Simulation summary

SevenNet-0 (machine-learned potential) gives Ac$_4$N$_2$O$_2$BrCl [C222] a formation energy of -2.3 eV per atom. revTPSS predicts that WS$_3$ [Imma] (remark: doubtful: it includes the strain energy of another functional's geometry) has a formation energy of -0.2 eV per atom. LDA gives MgCuInTe$_3$ [Cm] a formation energy of -0.4 eV per atom. r2SCAN predicts that TiTaW6 [Amm2] has a formation energy of -0.1 eV per atom.